Task: estimate the MACE-MPA-0 (machine-learned potential) result for a neutral Zr vacancy defect (Vac_{Zr}) (next to 6 N) in monoclinic Hf3Zr3CN5 [P2/m] (24-atom supercell, referenced to the pure elements).
Answer: E_f 2.81 eV

Task: estimate the DFT-PBE result for the (11-20) surface of CoPtSi4 [R-3m] (3.9 Å film).
Answer: electronic density of states near the Fermi level (within about 0.2 eV) 0.432 states/eV per atom

Task: estimate the DFT (LDA) result for orthorhombic ZrCoH3 (zirconium cobalt hydride) [Cmcm].
Answer: electronic density of states near the Fermi level (within about 0.4 eV) 0.457 states/eV per atom

Task: estimate the DFT (r2SCAN) result for a (110) film of TaC (tantalum carbide) (about 9 Å thick, with hafnium in place of the outermost tantalum).
Answer: vacuum work function 3.26 eV

Q: What does DFT-PBE give for the (100) surface of beta-GaAlO3 [C2/m] (11.9 Å film)?
A: The average nearest-neighbor distance ⟨dNN⟩ is 1.822 angstrom, the distance between the top and bottom atomic planes of the slab is 9.982 angstrom and the closest atom–atom distance is 1.770 angstrom.

Q: What does B3LYP give for triclinic HfGeSi4N8 [P1]?
A: The calculated band gap is 4.28 eV.

Q: What does SevenNet-0 (machine-learned potential) give for the (010) surface plane of orthorhombic PdNiSi2 [Pmn21] (thickness t = 10.7 Å)?
A: The surface formation energy is 1.14 J m⁻².

Task: estimate the PBE+D3(BJ) result for a sheet of Fe4SeTe3 [Amm2] (1 layer) (remark: doubtful).
Answer: vacuum work function 4.21 eV

Q: What does DFT-PBE give for a neutral K-on-Na antisite (K_{Na}) in tetragonal KNaLi2Se2 [P4mm] (supercell of 24 atoms)?
A: The mean outward displacement of first-shell atoms from the defect site is 0.024 angstrom and the greatest distance moved by any host atom is 0.092 angstrom.

Task: estimate the DFT-PBEsol result for orthorhombic Nb2C (diniobium carbide) [Pnma].
Answer: E_form -0.57 eV per atom
In experiments on Nb2C (α, orthorhombic), the formation enthalpy is -191.5 kJ/mol.

Task: estimate the DFT-PBEsol result for the (001) surface plane of cubic NiS (nickel(II) sulfide) [Fm-3m] (thickness t = 18.6 Å).
Answer: electronic density of states near the Fermi level (within about 0.2 eV) 0.770 states/eV per atom

Q: What does PBE+D3(BJ) give for a sheet of 2H-WSSe (1L) (remark: doubtful)?
A: The conduction band minimum below the vacuum level is 3.97 eV.

Task: estimate the PBE+SOC result for 2H-tungsten ditelluride.
Answer: hole conductivity effective mass (directional harmonic mean) 0.397 m_0

Q: What does DFT-PBE give for trigonal In2GaAsSb2 [P3m1] (remark: doubtful: it includes the strain energy of another functional's geometry)?
A: The E_form is -0.15 eV per atom.

Task: estimate the DFT-PBEsol result for the (11-20) surface plane of trigonal BaSrZnAs2 [P3m1] (thickness t = 4.4 Å).
Answer: conduction band minimum below the vacuum level 2.78 eV

Q: What does DFT-PBE give for theta-Al2O3 [C2/m]?
A: The calculated minimum vertical band gap is 4.875 eV.
In experiments on Al2O3 (α, R-3c), the band gap is 8.8 eV (direct).